Computed values

- an O vacancy in amorphous In-Ga-Zn oxide (In:Ga:Zn = 5:1:6), 162-atom sample no. 2: r2SCAN (remark: a learned potential made the glass; not checked against measurements; the RPA puts such levels lower in energy; corrected for the glass's own relaxation) E_C − ε(+2/0) with each charge state at its lowest-energy site -0.53 eV